DFT results

We ran BLYP on PbSnSSe in R3m (remark: doubtful: it includes the strain energy of another functional's geometry) and found that its formation energy is -0.42 eV per atom. Measurements on TiS2 (P-3m1) find a formation enthalpy of -400.8 kJ/mol (298.15 K). We ran PBE+D3(BJ) on TiS2 in P-3m1 and found that its formation energy is -1.41 eV per atom. When WCoAs8 in P-31c is calculated with PBE, the formation energy is -0.05 eV per atom. We ran MACE-MPA-0 (machine-learned potential) on Ga2B3N4As in Imm2 (remark: doubtful: it relaxed to a cell whose proportions differ from the given one's by over 8%) and found that its formation energy is -0.28 eV per atom. When Sn3Zr3C4Ge2 in P3m1 is calculated with PET-OMAD-S (machine-learned potential) (remark: doubtful: it includes the strain energy of another functional's geometry), the formation energy is 0.23 eV per atom. We ran PBEsol on NaCuO in P4/mmm and found that its formation energy is -0.91 eV per atom. When AuGaH4 in Cmmm is calculated with rev-vdW-DF2, the formation energy is 0.29 eV per atom. When Cd2HgZnSe4 in P3m1 is calculated with PBE, the formation energy is -0.51 eV per atom. We ran LDA on CeFeIrP2 in I-4m2 and found that its formation energy is -1.02 eV per atom. When TiSn3S3Se5 in Pm is calculated with PET-OMat-S+D3(BJ) (machine-learned potential), the formation energy is -0.60 eV per atom. We ran LAK on Pb4HgSe5 in I4/mmm (remark: doubtful: it includes the strain energy of another functional's geometry) and found that its formation energy is -0.48 eV per atom. When CsGeI2Br in C2 is calculated with PBE, the formation energy is -0.98 eV per atom. When an ultrathin sheet of Ga2SeS is calculated with revPBE+D3(BJ), the formation energy is -0.58 eV per atom. When Sn3GeSi6 in R3m is calculated with r²SCAN+SOC (remark: doubtful: it includes the strain energy of another functional's geometry), the formation energy is 0.15 eV per atom. When an ultrathin sheet of Sb2O3 is calculated with r2SCAN (remark: doubtful: it includes the strain energy of another functional's geometry), the formation energy is -1.42 eV per atom. We ran PBE+D3(BJ) on an ultrathin sheet of BiSbSeTe2 (remark: doubtful: it includes the strain energy of another functional's geometry) and found that its formation energy is -0.13 eV per atom.